HSE06 with spin–orbit coupling gives AsMgNa (P4/nmm) an equilibrium electron-hole pair density of the undoped crystal at 900 K of 1e+15 cm⁻³.